Within HSE06+D3, LiCuGa$_2$Te$_4$ (space group #82) is found to have a computed E$_g$ of 1.9 eV. Ga$_2$BiP (space group #122) was studied in HSE, where its computed E$_g$ equals 0.4 eV. Ta$_4$W$_5$ (space group #139) was studied in r²SCAN, where its computed E$_g$ equals 0.0 eV. Within DD-RSH-CAM with spin-orbit coupling, MgAl$_2$GeN$_4$ (space group #121) is found to have a computed E$_g$ of 5.5 eV. Within HSE, Y$_2$I$_3$ (space group #12) is found to have a computed E$_g$ of 0.9 eV. Within r²SCAN, Sr$_8$Pd$_{23}$AuO$_{32}$ (space group #119) is found to have a computed E$_g$ of 0.0 eV. Within HSE, thortveitite-type Ca2As2O7 (space group C2/m) is found to have a computed E$_g$ of 5.8 eV. Within HSE06+D3, Pd$_4$Te$_3$I$_4$ (space group #2) is found to have a computed E$_g$ of 1.1 eV. HoCuW$_2$O$_8$ (space group #13) was studied in DD-r2SCANH (remark: 4f levels left out), where its computed E$_g$ equals 2.2 eV. Within r2SCAN+rVV10, Cd2Te3O9 (space group P21/c) is found to have a computed E$_g$ of 2.7 eV. K$_2$Sn$_2$S$_3$ (space group #14) was studied in r2SCAN+rVV10, where its computed E$_g$ equals 2.0 eV. Within r²SCAN, Y$_{16}$ZnRu$_{15}$O$_{48}$ (space group #2) is found to have a computed E$_g$ of 0.0 eV. orthorhombic ruthenium sesquisilicide was studied in HSE, where its computed E$_g$ equals 1.1 eV. Measurements on it find a band gap of 0.7 eV (orthorhombic, bulk sample, from intrinsic conduction, high-temperature resistivity). Within DD-RSH-CAM with spin-orbit coupling, Ga$_4$SbAs$_3$ (space group #215) is found to have a computed E$_g$ of 0.7 eV. Experiment gives GaAs0.75Sb0.25 (alloy, F-43m) a band gap of 1.08 eV (film, 300 K, photoemission). Within HSE, Sr$_4$Al$_6$O$_{12}$Te (space group #217) is found to have a computed E$_g$ of 3.8 eV. Within HSE, Sr$_{23}$Hf$_4$OsO$_{32}$ (space group #65) is found to have a computed E$_g$ of 2.8 eV.